Within the study of adsorption in HSE06 (starting from r²SCAN's structures), the (0001) surface of Hf4AsTe7 (space group No. 156) is found to have an adsorption energy of COOH by HSE06 of -0.51 eV, an adsorption energy of HCOO by HSE06 of -0.19 eV and an adsorption energy of COOH less that of HCOO by HSE06 of -0.32 eV.
Within the study of adsorption in HSE06 (starting from r²SCAN's structures), the (0 0 1) surface of CuGeAsTe (space group No. 12) is found to have an adsorption energy of COOH by HSE06 of -0.62 eV, an adsorption energy of HCOO by HSE06 of -0.55 eV and an adsorption energy of COOH less that of HCOO by HSE06 of -0.08 eV.
Within the study of adsorption in HSE06 (starting from r²SCAN's structures), the (01-12) surface of CoAu7Bi6Sb10 (space group R-3) is found to have an adsorption energy of COOH by HSE06 of -0.76 eV, an adsorption energy of HCOO by HSE06 of -1.08 eV and an adsorption energy of COOH less that of HCOO by HSE06 of 0.32 eV.